PBEsol predicts that a (110)-oriented film of gallium(III) phosphide (thickness of about 10 Å, with substitution of the outermost P by Sb) has a work function of 4.07 eV.

PBE+D3(BJ) predicts that a two-dimensional crystal of BiSbSeTe2 [P2/m, no. 10] (1 monolayer) has a hole mass (harmonic mean over directions) of 0.250 m_e.

PBEsol gives a (11-20)-oriented surface of Al2NP [P3m1, no. 156] (t_film = 8.7 Å) an ionization energy of 5.08 eV.

PBE predicts that BaCaW2O8 [I-4] (remark: doubtful) has a hole mass (harmonic mean over directions) of 2.410 m_e.

PBE gives a sheet of SnPb3Se4 (remark: doubtful: it includes the strain energy of another functional's geometry) an energy of mixing from SnSe and PbSe as such sheets of 1.592 meV/atom.

PBE predicts that LiBeAs (lithium beryllium arsenide) [P4/nmm, no. 129] has a lattice constant a of 3.748 Å, a lattice constant c of 6.199 Å, a density of 3.466 g/cm³, a mean distance to the nearest neighbour of 2.444 Å and a shortest distance between two atoms of 2.334 Å. In experiments on LiBeAs (P4/nmm), a = 3.749, c = 6.219 Å (ZrSiS type, single crystal, X-ray diffraction) and the density is 3.41 g/cm³ (ZrSiS type, single crystal).

r2SCAN predicts that CoNiSi4 (cobalt nickel silicide) [R-3m, no. 166] has a lattice constant a of 3.767 Å, a lattice constant c of 18.50 Å, a density of 5.039 g/cm³, a mean distance to the nearest neighbour of 2.290 Å and a shortest distance between two atoms of 2.275 Å.

SevenNet-0 (machine-learned potential) gives Cd3HgSTe3 [P3m1, no. 156] a bulk modulus of 35 GPa.

PBEsol predicts that a (11-20)-oriented surface of intermetallic MgAl7 [R-3m, no. 166] (t_film = 7.2 Å) has a work function of 3.92 eV.

PBEsol predicts that the (100) surface of Hf4CP4 [I4/mmm] (9.1 Å film) has a mean distance to the nearest neighbour of 2.387 Å, a distance between the film's outermost nuclei of 7.633 Å and a shortest distance between two atoms of 2.039 Å.

r2SCAN predicts that Ag substituting for W in ZrWMo2Si4 [Pmm2] (1 in 4) has a lattice constant a of 3.216 Å, a lattice constant b of 7.539 Å, a lattice constant c of 5.184 Å, a mean distance from the doped site to its 6 nearest neighbours of 2.583 Å and a change in volume per atom of 0.235 %.

vdW-DF-C09 gives a sheet of NbSe2 [P63/mmc] (1 layer) (remark: doubtful: it includes the strain energy of another functional's geometry) a formation energy of -0.79 eV/atom.

PBE predicts that a (111)-oriented surface of L12 TiZn3 [Pm-3m, no. 221] (t_film = 8.9 Å) (remark: doubtful: it includes the strain energy of another functional's geometry) has a surface energy of 1.46 J/m2.

PBEsol predicts that a (10-10)-oriented surface of wurtzite cadmium(II) selenide [P63mc, no. 186] (t_film = 3.7 Å) has an electron affinity of 3.87 eV. Experimentally, CdSe (hexagonal, P63mc) has an electron affinity of 4.95 eV.

PBE gives Na2InAl [I-4m2] a density of states within about 0.4 eV of the Fermi level of 0.202 states/eV per atom.

PBEsol predicts that SnZr3O4F6 [Fm-3m, no. 225] has a hole mass (harmonic mean over directions) of 0.817 m_e.